wurtzite ZnO in P63mc, Mn on Zn's site, charge 0, spin 5/2, about C3v symmetry / DD-PBE0 on HSE06 geometries / combined contribution of all manganese atoms to the net spin magnetisation 4.62 electrons / combined contribution of all oxygen atoms to the net spin magnetisation 0.33 electrons / combined contribution of all zinc atoms to the net spin magnetisation 0.05 electrons
anatase titania in I41/amd, #141, Mn at the Ti position, -2 charge state, electron spin 5/2, approximately tetragonal (D_2d) center / DD-PBE0 on HSE06 geometries / combined contribution of all manganese atoms to the net spin magnetisation 4.47 electrons / combined contribution of all oxygen atoms to the net spin magnetisation 0.27 electrons / combined contribution of all titanium atoms to the net spin magnetisation 0.26 electrons